Computed values

optPBE-vdW predicts that the (100) surface of Ti2NiAl in I4/mmm (10.3 Å film) (remark: doubtful: it includes the strain energy of another functional's geometry) has a specific surface energy of 1.84 J/m2.

hybrid DFT (HSE06) gives a (1 1 0) slab of V5RhPt4 in P4/mmm (film thickness 3.8 Å) (remark: doubtful: it includes the strain energy of another functional's geometry) a specific surface energy of 2.69 J/m2.

DFT (LDA) gives a (0 1 0) slab of ScTa2Ru in Immm (film thickness 9.0 Å) (remark: doubtful: it includes the strain energy of another functional's geometry) a specific surface energy of 2.48 J/m2.

hybrid DFT (HSE06) predicts that a (10-10) slab of WCo in P63/mmc (film thickness 4.1 Å) (remark: doubtful: it includes the strain energy of another functional's geometry) has a specific surface energy of 3.46 J/m2.

DFT (LDA) predicts that the (100) surface of Ga3Al2P5 in C2 (4.3 Å film) (remark: doubtful: it includes the strain energy of another functional's geometry) has a specific surface energy of 1.60 J/m2.

HSEsol gives a (1 0 0) slab of PtNi3 in I4/mmm (film thickness 3.6 Å) (remark: doubtful: it includes the strain energy of another functional's geometry) a specific surface energy of 2.00 J/m2.

DFT-PBEsol predicts that the (11-20) surface of Rb2HfF6 in P-3m1 (6.1 Å film) has a specific surface energy of 0.25 J/m2.

DFT-PBEsol gives a (0 1 0) slab of Ca2YAu2AgIn3 in Amm2 (film thickness 13.5 Å) a specific surface energy of 1.04 J/m2.

DFT-PBEsol gives a (1 1 0) slab of Rh5Ni in P4/mmm (film thickness 5.7 Å) a specific surface energy of 2.74 J/m2.

DFT-PBEsol gives a (11-20) slab of InSn2Te3 in P-3m1 (film thickness 8.8 Å) a specific surface energy of 0.32 J/m2.

DFT (r2SCAN) predicts that a (11-20) slab of BaPtAl2 in R3m (film thickness 10.9 Å) has a specific surface energy of 0.85 J/m2.

DFT (r2SCAN) predicts that the (001) surface of BaMgS2 in Pmmn (9.4 Å film) has a specific surface energy of 0.43 J/m2.

N12 predicts that a (0 1 0) slab of CdHg2Te3 in Cc (film thickness 13.8 Å) (remark: doubtful: it includes the strain energy of another functional's geometry) has a specific surface energy of 0.13 J/m2.

r2SCAN+SOC predicts that the (10-10) surface of Ba2SrAu6 in P6/mmm (7.1 Å film) (remark: doubtful: it includes the strain energy of another functional's geometry) has a specific surface energy of 0.76 J/m2.

hybrid DFT (HSE06) predicts that a (1 1 0) slab of CuMoO4 in Cmcm (film thickness 14.4 Å) has a specific surface energy of 2.10 J/m2.

hybrid DFT (HSE06) gives a (1 1 0) slab of TaPt3Ni in C2/c (film thickness 8.5 Å) (remark: doubtful: it includes the strain energy of another functional's geometry) a specific surface energy of 2.42 J/m2.